At the HSE level, zirconium monoboride in Pnma, no. 62 shows an elastic Debye temperature of 698.9 K.
According to r²SCAN, Cu2Ni2Sn3 in Amm2, no. 38 has an elastic Debye temperature of 260.1 K.
At the GGA-PBEsol level, Cl4HNa5 in I4/mmm, no. 139 shows an elastic Debye temperature of 329.4 K.
At the GGA-PBEsol level, BaIn in P-1, no. 2 shows an elastic Debye temperature of 119.9 K.
According to HSE, GeNSr2Zn in P21/m, no. 11 has an elastic Debye temperature of 293.8 K.
According to HSE, AsBrSr2 in R-3m, no. 166 has an elastic Debye temperature of 212.2 K.
At the GGA-PBEsol level, AlBa3GaSn2 in Imm2, no. 44 shows an elastic Debye temperature of 204.1 K.
At the r²SCAN level, Mg2S4Si in P-3m1, no. 164 shows an elastic Debye temperature of 429.6 K.
According to GGA-PBEsol, AlPbPd2 in P21/c, no. 14 has an elastic Debye temperature of 247.1 K.
According to GGA-PBEsol, La3Ru2Sn3 in C2/m, no. 12 has an elastic Debye temperature of 240.1 K.
According to r²SCAN, Mg2O8Ti3 in C2/m, no. 12 has an elastic Debye temperature of 529.0 K.
At the r²SCAN level, As4Y3Zr in Cmmm, no. 65 shows an elastic Debye temperature of 378.5 K.
According to GGA-PBEsol, BGaP2 in P-4m2, no. 115 has an elastic Debye temperature of 617.9 K.
According to vdW-DF-cx, Hf2Mn in I4/mmm has an elastic Debye temperature of 225.8 K.
According to BLYP, Ca2MgO3 in Immm, no. 71 has an elastic Debye temperature of 671.8 K.
At the GGA-PBEsol level, Mg2BeCd3Te6 in P3m1 shows an elastic Debye temperature of 175.4 K.
At the GGA-PBEsol level, GaH6Ti in R-3m, no. 166 shows an elastic Debye temperature of 691.9 K.
At the r²SCAN level, AlNiO3 in R3c, no. 161 shows an elastic Debye temperature of 766.4 K.
According to GGA-PBEsol, CaNO2Ta in P4/mmm, no. 123 has an elastic Debye temperature of 592.6 K.
According to HSE, TaWIrPt5 in Amm2 has an elastic Debye temperature of 318.3 K.
According to HSE, LuGa2 in P6/mmm has an elastic Debye temperature of 307.1 K.
At the GGA-PBEsol level, SrPbSSe in R3m shows an elastic Debye temperature of 240.7 K.
According to PET-OMAD-S (machine-learned potential), ScTi3Bi2P2 in P-3m1 (P3m1 order with 2% unlike pairs) has an elastic Debye temperature of 330.0 K.
According to PET-OMAD-S (machine-learned potential), Au2CuIn in I4/mmm, no. 139 has an elastic Debye temperature of 116.3 K.